First-principles data

| Crystal | Theory | C···C distance in the TS, breaking bond [Å] | abs(ν_imag) at the TS, rigid slab [cm^-1] | net adsorbate charge at the transition state from Bader analysis [e] | ΔE_ZPE‡ for the forward reaction [eV] |
|---|---|---|---|---|---|
| CF3C(O)2CHC(CF3)O* dissociation into CHC(CF3)O* and CF3C(O)O* on Rh(100) | rev-vdW-DF2 | 2.13 | 469 | -1.45 | -0.07 |
| CH3CH(ads) → CH3(ads) + CH(ads) on ScSi(010) (Sc/Si termination, cell axes c < a < b) | rev-vdW-DF2 | 2.16 | 387 | -1.61 | -0.09 |
| reaction C2H6* → 2 CH3* on Al-terminated D023-ZrAl3(110) | rev-vdW-DF2 | 2.21 | 610 | -0.45 | -0.13 |
| the reaction CHC(C)O* → CCO* + CH* on Al/Ru-terminated RuAl(110) | rev-vdW-DF2 | 1.94 | 350 | -1.54 | -0.03 |
| CH3C(ads) → CH3(ads) + C(ads) on the mixed Al/Cu-terminated θ-CuAl2(101) surface | rev-vdW-DF2 | 2.23 | 506 | -2.56 | -0.10 |